Simulation summary

We ran DFT (LDA) on hexagonal GaNiTa (P6̄2m, no. 189) (remark: doubtful: it includes the strain energy of another functional's geometry) and found that its formation energy from the elements is -0.37 eV atom⁻¹. When rhombohedral VCuF₆ (R3̄, no. 148) is calculated with hybrid DFT (HSE06), the calculated smallest valence-to-conduction band gap at the same k-point is 1.014 eV. When NiCu4Al2 (I4mm) is calculated with EAM (force field) (remark: doubtful: it relaxed to a cell whose proportions differ from the given one's by over 8%), the second-order elastic constant C11 is 75.16 GPa, the second-order elastic constant C12 is 105.3 GPa, the second-order elastic constant C13 is 80.69 GPa, the second-order elastic constant C33 is 91.68 GPa and the second-order elastic constant C44 is 34.91 GPa. We ran hybrid DFT (HSE06) on tetragonal ordered Sn₀.₅Si₀.₅P (I4̄2d, no. 122) (remark: doubtful: it includes the strain energy of another functional's geometry) and found that its formation energy from the elements is 0.08 eV atom⁻¹. We ran DFT (LDA) on Sc2InB2N5 (R3m) (at 1.5 GPa) and found that its density of states N(E) averaged over approximately E_F ± 0.2 eV is 0.400 states/eV per atom. When Mg2Hg2ZnTe5 (I-4m2) is calculated with B3PW91, the calculated band gap is 1.66 eV. When monoclinic BiSr₄SbBr₂ (P2₁/m, no. 11) is calculated with PET-OMat-S (machine-learned potential), the average volume per atom is 38.4 A^3/atom. We ran DFT (r2SCAN) on VMoF6 (P4/mmm) (P4/mmm order with 67% unlike pairs) and found that its net magnetic moment μ is 0.62 μB/atom. We ran rVV10 on orthorhombic CH₃Cl (Cmc2₁, no. 36) (at p = 1.5 GPa) and found that its average volume per atom is 10.2 A^3/atom. We ran DFT (PBEsol) on orthorhombic ordered Mg₀.₂Zn₀.₈O (Immm, no. 71) ((001) biaxial strain, ε = +1%) and found that its energy relative to the unstrained structure is 1.739 meV per atom and its mean in-plane stress σ_∥ (positive = tensile) is 3.087 GPa. When triclinic C₆H₅FN₂ (P1̄, no. 2) (at p = 6 GPa) is calculated with r2SCAN+D3(BJ), the length of lattice vector a is 5.458 Å, the lattice parameter b is 6.359 Å, the unit cell dimension c is 7.516 Å, the ρ is 1.857 g/cm3, the avg. NN distance r_NN is 1.125 Å and the smallest first-neighbour distance of nitrogen is 1.150 Å. We ran PBEsol+DMFT on Pt5Ni (Cmmm) and found that its calculated band gap is 0.00 eV.